Task: estimate the r2SCAN+D4 result for AgCu₇ [P2/m].
Answer: density of states within about 0.4 eV of the Fermi level 0.278 states/eV per atom

Q: What does DFT-r2SCAN give for Pb substituting for Mo in MoRu2Ni2 [I4mm] (1 in 5)?
A: The density of states within about 0.4 eV of the Fermi level is 1.214 states/eV per atom.

Task: estimate the DFT-r2SCAN result for platinum incorporated on the zirconium sublattice (6-fold site) in hexagonal ZrO (1 out of 27).
Answer: density of states within about 0.4 eV of the Fermi level 0.217 states/eV per atom

Q: What does DFT-HSE06 give for Sr₄CaAl₉ [R3̄m]?
A: The density of states within about 0.4 eV of the Fermi level is 0.363 states/eV per atom, the shear modulus (Hill average) is 33.46 GPa, the Young's modulus (Hill average) is 80.59 GPa, the elastic constant C11 is 96.71 GPa, the elastic constant C12 is 20.31 GPa and the elastic constant C13 is 19.51 GPa.